DFT results

Formula; Symmetry; Theory; Result
orthorhombic PbSiN2; Pna2_1; HSE; calculated minimum direct band gap 2.33 eV
tetragonal SrMnSbF; P4/nmm; r²SCAN; net magnetic moment per magnetic atom with unconstrained spin directions 0.00 μ_B